Q: What does r²SCAN give for Ba₂PbUO₆ (space group Fm3̄m)?
A: The U 6d orbital occupancy per atom is 1.8, the DOS-weighted average of E − E_VBM over occupied U 6d states is -4.33 eV, the U 5f orbital occupancy per atom is 2.5, the DOS-weighted average of E − E_VBM over occupied U 5f states is -2.87 eV, the O 2p orbital occupancy per atom is 4.8 and the DOS-weighted average of E − E_VBM over occupied O 2p states is -3.15 eV.

Task: estimate the r²SCAN result for Ag₅Zn₂Al (space group Pbam).
Answer: Ag 4d orbital occupancy per atom 9.8, occupied Ag 4d band center relative to the Fermi level -5.38 eV, Zn 3d orbital occupancy per atom 10, occupied Zn 3d band center relative to the Fermi level -7.83 eV, Al 3p orbital occupancy per atom 3.0 and occupied Al 3p band center relative to the Fermi level -3.64 eV

Q: What does r2SCAN+rVV10 give for USb₂O₆ (space group C2/m)?
A: The Sb 5p orbital occupancy per atom is 1.5, the DOS-weighted average of E − E_VBM over occupied Sb 5p states is -3.82 eV, the O 2p orbital occupancy per atom is 4.7 and the DOS-weighted average of E − E_VBM over occupied O 2p states is -3.42 eV.

Task: estimate the r²SCAN result for Nb4SiC2 (space group Cmcm).
Answer: Nb 4d orbital occupancy per atom 4.1, occupied Nb 4d band center relative to the Fermi level -3.34 eV, Si 3p orbital occupancy per atom 2.8, occupied Si 3p band center relative to the Fermi level -3.83 eV, C 2p orbital occupancy per atom 3.2 and occupied C 2p band center relative to the Fermi level -4.48 eV

Task: estimate the r2SCAN+rVV10 result for CsGaSnTe₃ (space group Cmcm).
Answer: Cs 5p orbital occupancy per atom 6.0, occupied Cs 5p band center relative to the Fermi level -9.38 eV, Ga 4s orbital occupancy per atom 1.2, occupied Ga 4s band center relative to the Fermi level -7.31 eV, Ga 4p orbital occupancy per atom 1.9 and Sn 5s orbital occupancy per atom 1.9

Task: estimate the r2SCAN+rVV10 result for ordered InSb₀.₇₅P₀.₂₅ (space group Pmm2).
Answer: In 5s orbital occupancy per atom 1.1, occupied In 5s band center relative to the Fermi level -6.17 eV, In 5p orbital occupancy per atom 1.8, Sb 5s orbital occupancy per atom 1.5, occupied Sb 5s band center relative to the Fermi level -9.44 eV and Sb 5p orbital occupancy per atom 3.5

Q: What does r²SCAN give for NbNi₄Au (space group F4̄3m)?
A: The Nb 4d orbital occupancy per atom is 4.4, the occupied Nb 4d band center relative to the Fermi level is -3.23 eV, the Ni 3d orbital occupancy per atom is 8.9, the occupied Ni 3d band center relative to the Fermi level is -2.19 eV, the Au 5d orbital occupancy per atom is 9.6 and the occupied Au 5d band center relative to the Fermi level is -5.53 eV.

Q: What does r2SCAN+rVV10 give for CsCrSnSe₄ (space group Pm)?
A: The Cs 5p orbital occupancy per atom is 6.0, the DOS-weighted average of E − E_VBM over occupied Cs 5p states is -8.56 eV, the Cr 3d orbital occupancy per atom is 4.7, the DOS-weighted average of E − E_VBM over occupied Cr 3d states is -1.77 eV, the Sn 5s orbital occupancy per atom is 1.3 and the DOS-weighted average of E − E_VBM over occupied Sn 5s states is -7.47 eV.

Task: estimate the r²SCAN result for TiPd₅Au₄ (space group C2/m).
Answer: Ti 3d orbital occupancy per atom 2.7, occupied Ti 3d band center relative to the Fermi level -2.70 eV, Pd 4d orbital occupancy per atom 9.4, occupied Pd 4d band center relative to the Fermi level -2.60 eV, Au 5d orbital occupancy per atom 9.7 and occupied Au 5d band center relative to the Fermi level -4.62 eV

Q: What does r²SCAN give for YNiBi (space group P63mc)?
A: The Bi 6p orbital occupancy per atom is 3.7 and the occupied Bi 6p band center relative to the Fermi level is -3.80 eV.

Task: estimate the r2SCAN+rVV10 result for K₄LaAc₃Te₈ (space group R3̄m).
Answer: Ac 5f orbital occupancy per atom 0.4, DOS-weighted average of E − E_VBM over occupied Ac 5f states -1.73 eV, Te 5s orbital occupancy per atom 1.7, DOS-weighted average of E − E_VBM over occupied Te 5s states -9.47 eV, Te 5p orbital occupancy per atom 4.8 and DOS-weighted average of E − E_VBM over occupied Te 5p states -1.08 eV

Task: estimate the r2SCAN+U result for MnRhAsO₆ (space group P3̄1c).
Answer: Mn 3d orbital occupancy per atom 4.9, occupied Mn 3d band center relative to the Fermi level -3.48 eV, Rh 4d orbital occupancy per atom 6.9, occupied Rh 4d band center relative to the Fermi level -3.60 eV, As 4s orbital occupancy per atom 0.7 and occupied As 4s band center relative to the Fermi level -10.11 eV

Q: What does r²SCAN give for Mg3Ag4 (space group I4/mmm)?
A: The Ag 4d orbital occupancy per atom is 9.9 and the occupied Ag 4d band center relative to the Fermi level is -5.12 eV.

Q: What does r²SCAN give for NbW2Mo (space group Fm-3m)?
A: The Nb 4d orbital occupancy per atom is 4.3, the occupied Nb 4d band center relative to the Fermi level is -2.50 eV, the W 5d orbital occupancy per atom is 4.9, the occupied W 5d band center relative to the Fermi level is -2.51 eV, the Mo 4d orbital occupancy per atom is 5.2 and the occupied Mo 4d band center relative to the Fermi level is -2.70 eV.

Q: What does r²SCAN give for Mg₂Al₇ (space group P3̄1m)?
A: The Al 3p orbital occupancy per atom is 2.3 and the occupied Al 3p band center relative to the Fermi level is -4.00 eV.

Q: What does r2SCAN+U+rVV10 give for VF₄ (space group I4/mmm)?
A: The V 3d orbital occupancy per atom is 2.7, the DOS-weighted average of E − E_VBM over occupied V 3d states is -3.82 eV, the F 2p orbital occupancy per atom is 5.5 and the DOS-weighted average of E − E_VBM over occupied F 2p states is -3.88 eV.